Simulation summary

HSE06+D3 gives bromine (space group #64) (at 1 GPa) a longest Br–neighbour distance in the first coordination sphere of 2.307 Å and a ΔV/V_0 of -11.26 %.